Within PBEsol, In2AlGa3P6 [P1] is found to have a bulk modulus B of 79 GPa. TlLaTe₂ [R3m] was studied in MS2 (remark: doubtful: it includes the strain energy of another functional's geometry), where its heat of formation equals -1.11 eV/atom.